Computed values

With WC, we obtain for a neutral Cs vacancy (site 2 of 2) in trigonal As2 Cl9 Cs3 [P3̄m1] (vs. pure elements, 28 atoms/cell) (remark: doubtful: it includes the strain energy of another functional's geometry) a formation energy of 4.66 eV.
Calculations on a neutral Sn vacancy (site 6 of 6) in monoclinic ordered Sn₀.₆Ge₀.₄ [C2] (in the germanium-rich limit, using a cell of 30 atoms) with MACE-MPA-0 (machine-learned potential) yield a formation energy of 1.10 eV.
Calculations on a neutral Ti self-interstitial in monoclinic Ge1 Hf2 O8 Ti1 [P2] (vs. pure elements, 36 atoms/cell) with r2SCAN+D3(BJ)-ATM (remark: doubtful: it includes the strain energy of another functional's geometry) yield a formation energy of 0.65 eV.
Calculations on a neutral Ni vacancy (8-fold site) in hexagonal Ni2 Sn2 Zn3 [P6₃/mmc] (vs. pure elements, 42 atoms/cell) with SevenNet-l3i5 (machine-learned potential) yield a formation energy of 0.82 eV.
Calculations on a neutral H interstitial defect in trigonal Au2 Cu1 Sc3 Zn3 [P31m] (vs. pure elements, 27 atoms/cell) with HSE06 (remark: doubtful: it includes the strain energy of another functional's geometry) yield a formation energy of -0.09 eV.
Calculations on neutral antisite Cu on the Ag sublattice in tetragonal Ag2 Al3 Cu1 W2 [P4mm] (vs. pure elements, 32 atoms/cell) with r2SCAN yield a formation energy of -0.40 eV.
Calculations on a neutral S vacancy in monoclinic As3 S2 Te1 Y6 [C2/m] (vs. pure elements, 36 atoms/cell) with r2SCAN+SOC (remark: doubtful: it includes the strain energy of another functional's geometry) yield a formation energy of 4.94 eV.
With PET-OMat-S (machine-learned potential), we obtain for a neutral Rb-on-Au antisite in RbKAuP [Ama2] (32-atom cell, from the pure elements) a formation energy of 2.35 eV.